DFT results

Calculations on the (F_O–Zn_In) defect complex in c-indium sesquioxide (charge +1, spin 1/2, on the In site with 6 O at a mean 2.19 Å, about C1 symmetry, nucleus: In with 6 O at 2.12 to 2.39 Å, 4.78 Å from the atom with the most spin) with DD-PBE0 on HSE06 geometries (remark: the isotropic part lacks core polarization) yield a ¹¹⁵In isotropic hyperfine constant of -160 MHz and a b(¹¹⁵In) (A∥ = a + 2b) of 1.99 MHz. With DD-PBE0 on HSE06 geometries, we obtain for the (Hf_In–V_In) defect complex in indium gallium zinc oxide (P2/m, no. 10) (Ga and Zn ordered in rows, charge -1, spin 1/2, on the In site with 6 O at a mean 2.19 Å and the In site with 6 O at a mean 2.19 Å, about C1 symmetry, nucleus: In with 6 O at 2.11 to 2.26 Å, 3.99 Å from the atom with the most spin) (remark: the isotropic part lacks core polarization) a ¹¹⁵In isotropic hyperfine constant of -3.11 MHz and a b(¹¹⁵In) (A∥ = a + 2b) of 0.24 MHz. With r²SCAN on HSE06 geometries, we obtain for Ga on P's site in zinc-blende InP (F-43m) (charge 0, spin 1, about C3v symmetry, nucleus: In with 4 P at 2.56 Å, 6.46 Å from the atom with the most spin, mean of 6 alike) (remark: the ground state is unsure; the isotropic part lacks core polarization; in a test radical the isotropic part was over 25% off the all-electron value) a ¹¹⁵In isotropic hyperfine constant of 19.4 MHz and a b(¹¹⁵In) (A∥ = a + 2b) of 3.86 MHz.